Calculated properties

- Mo3SSe4Te (Cm), -1.2% biaxial strain in the (100) plane: r2SCAN+D3(BJ) lowest ω_opt(Γ) (< 0 if imaginary) 87.57 1/cm
- BaZrO3 (Cmmm): PBEsol lowest ω_opt(Γ) (< 0 if imaginary) 62.01 1/cm
- B-type Sc2O3 (C2/m), -0.75% uniaxial strain along [001]: PBEsol lowest ω_opt(Γ) (< 0 if imaginary) 117.0 1/cm, mean electronic dielectric constant ε∞ 5.067, zero-frequency electronic refractive index (directional average) 2.251 [experiment: unstrained Sc2O3 (Ia-3): electronic permittivity = 4 (square of refractive index); unstrained Sc2O3 (cubic, Ia-3): refractive index = 1.9943 (at 589 nm)]
- Zn2BN2Cl (C2/c): PBEsol0 lowest ω_opt(Γ) (< 0 if imaginary) 68.99 1/cm
- In3AlNSb3 (Amm2), +3% shear strain between [010] and [001]: r2SCAN lowest ω_opt(Γ) (< 0 if imaginary) 37.33 1/cm
- CdZn4SSe4 (I-4m2): Stillinger-Weber (force field) lowest ω_opt(Γ) (< 0 if imaginary) 56.54 1/cm
- fluorite-type PtSn2 (Fm-3m), +1% biaxial strain in the (111) plane: HSE06 lowest ω_opt(Γ) (< 0 if imaginary) 123.9 1/cm
- Sr2PtO4 (Imma): r2SCAN lowest ω_opt(Γ) (< 0 if imaginary) 72.56 1/cm
- GdCuOSe (P4/nmm), +2.25% uniaxial strain along [100]: r2SCAN lowest ω_opt(Γ) (< 0 if imaginary) 50.46 1/cm
- Na2V2Br5Cl (Amm2): PET-OMat-S (machine-learned potential) (remark: not the ground state) lowest ω_opt(Γ) (< 0 if imaginary) -61.57 1/cm
- BSeF (Amm2): HSE06+D3 lowest ω_opt(Γ) (< 0 if imaginary) 61.11 1/cm
- W6SiAs (Pm-3): PET-MAD-S 1.6 (machine-learned potential) lowest ω_opt(Γ) (< 0 if imaginary) 97.53 1/cm
- TiSnPtS6 (R3), -1.2% biaxial strain in the (0001) plane: HSE06+D3(BJ) lowest ω_opt(Γ) (< 0 if imaginary) -68.65 1/cm
- BiSb3P4Te4 (P1): LDA lowest ω_opt(Γ) (< 0 if imaginary) 23.75 1/cm
- CaAuF5 (P-1), -1% biaxial strain in the (001) plane: PBEsol lowest ω_opt(Γ) (< 0 if imaginary) 51.11 1/cm, mean electronic dielectric constant ε∞ 2.334, zero-frequency electronic refractive index (directional average) 1.528
- NaAgIn2S2Te2 (C2): r2SCAN lowest ω_opt(Γ) (< 0 if imaginary) 35.35 1/cm, mean electronic dielectric constant ε∞ 6.473, zero-frequency electronic refractive index (directional average) 2.544
- HfAuCuAl (F-43m): MACE-MPA-0 (machine-learned potential) lowest ω_opt(Γ) (< 0 if imaginary) 92.12 1/cm
- ordered CdSe0.8Te0.2 (R3m): r2SCAN lowest ω_opt(Γ) (< 0 if imaginary) 22.08 1/cm
- BaMgPH (P63mc), -1% biaxial strain in the (0001) plane: PBEsol+D3(BJ)+SOC lowest ω_opt(Γ) (< 0 if imaginary) 70.45 1/cm
- ordered OsSi0.75Ge0.25 (R3): r2SCAN lowest ω_opt(Γ) (< 0 if imaginary) 124.1 1/cm
- CdAlSiN3 (P21), -3% biaxial strain in the (100) plane: HSEsol lowest ω_opt(Γ) (< 0 if imaginary) 121.3 1/cm
- RbPN2 (Fd-3m): HSE06 lowest ω_opt(Γ) (< 0 if imaginary) -56.30 1/cm
- RbN3 (P4/mmm): r2SCAN lowest ω_opt(Γ) (< 0 if imaginary) 103.0 1/cm
- Gd2Si2O7 (C2/m): PET-OMat-S (machine-learned potential) lowest ω_opt(Γ) (< 0 if imaginary) 75.26 1/cm